DFT results

HgMnAs4O12 (P-31m) by r2SCAN+U -> bulk elastic modulus 150 GPa
Zr5Ge3 (#193) by DFT-r2SCAN -> weighted surface energy of the Wulff shape 1.84 J m⁻², largest {hkl} Wulff area fraction 38 %, ECS flatness 1.11, elongation of the equilibrium crystal habit 1, equilibrium crystal shape (ECS) sphericity Ψ 0.96, formation energy ΔEf for a 5 nm crystallite -0.588 eV atom⁻¹